First-principles data

## monoclinic In2S2Se (001) [C2/c], 14.9 Å thick
r2SCAN meta-GGA results
γ_surf: 0.2 J/m²

## tetragonal YbCuAs2 (100) [P4/nmm], 3.9 Å thick
BLYP results
remark: doubtful: it includes the strain energy of another functional's geometry
γ_surf: 0.6 J/m²

## orthorhombic Y2PdGe (010) [Amm2], 11.6 Å thick
r2SCAN meta-GGA results
γ_surf: 1.4 J/m²

## cubic Y3Al (311) [Pm-3m], 8.5 Å thick
HSE12s results
remark: doubtful: it includes the strain energy of another functional's geometry
γ_surf: 1.1 J/m²

## monoclinic PdAu2Sn6 (100) [C2/m], 15.1 Å thick
HSE12s results
remark: doubtful: it includes the strain energy of another functional's geometry
γ_surf: 0.7 J/m²

## YScN2 [R-3m], (10-10) surface, 6.7 Å film
DFT-LDA results
remark: doubtful: it includes the strain energy of another functional's geometry
γ_surf: 3.0 J/m²

## tetragonal TaRu2In (110) [P4/mmm], 6.7 Å thick
DFT (PBEsol) results
γ_surf: 2.2 J/m²

## orthorhombic La3Ni3Ge2 (001) [Cmcm], 7.9 Å thick
r2SCAN meta-GGA results
γ_surf: 1.2 J/m²

## MgHgZn2S4 [R3m], (11-20) surface, 5.9 Å film
HSEsol results
remark: doubtful: it includes the strain energy of another functional's geometry
γ_surf: 0.5 J/m²

## LiBaGaP2 [C2/m], (001) surface, 8.3 Å film
PET-OMat-S (machine-learned potential) results
γ_surf: 0.4 J/m²

## tetragonal yttrium fluoroselenide (100) [P4/nmm], 11.5 Å thick
r2SCAN meta-GGA results
γ_surf: 0.8 J/m²

## monoclinic Ni2GaS3 (010) [Cc], 10.8 Å thick
r²SCAN+rVV10 results
γ_surf: 0.8 J/m²

## tetragonal Rb2MgCl2Br2 (001) [I4/mmm], 8.4 Å thick
r2SCAN meta-GGA results
γ_surf: 0.1 J/m²

## tetragonal Y3Zn2Ga (110) [P4/mmm], 7.5 Å thick
DFT (PBEsol) results
γ_surf: 1.2 J/m²

## tetragonal Ti4TaRu5 (101) [P4/mmm], 12.0 Å thick
HSE06 hybrid DFT results
remark: doubtful: it includes the strain energy of another functional's geometry
γ_surf: 3.1 J/m²

## tetragonal Sc2RuZn2 (101) [I4/mmm], 6.3 Å thick
DFT (PBEsol) results
γ_surf: 1.7 J/m²

## tetragonal Sc4NbCo5 (101) [P4/mmm], 12.1 Å thick
r2SCAN meta-GGA results
γ_surf: 2.3 J/m²

## Ti2IrGe2 [P4/mnc], (100) surface, 12.8 Å film
r2SCAN meta-GGA results
γ_surf: 1.6 J/m²

## tetragonal NbNi2 (001) [I4/mmm], 15.6 Å thick
HSE06 hybrid DFT results
remark: doubtful: it includes the strain energy of another functional's geometry
γ_surf: 2.6 J/m²

## gamma′-TiCo3 (311), 6.4 Å thick
PET-OMat-S (machine-learned potential) results
γ_surf: 2.6 J/m²

## hexagonal MgPdGa (10-10) [P-62m], 14.9 Å thick
vdW-DF-cx results
remark: doubtful: it includes the strain energy of another functional's geometry
γ_surf: 1.4 J/m²

## orthorhombic CaPb2Te3 (010) [Immm], 9.6 Å thick
DFT (PBEsol) results
γ_surf: 0.3 J/m²

## trigonal Rh2Pt7 (10-10) [P-31m], 12.4 Å thick
HSE06 hybrid DFT results
remark: doubtful: it includes the strain energy of another functional's geometry
γ_surf: 2.1 J/m²

## CaMnSb2 [P4/nmm], (100) surface, 10.7 Å film
HISS results
remark: not the ground state; doubtful: it includes the strain energy of another functional's geometry
γ_surf: 1.0 J/m²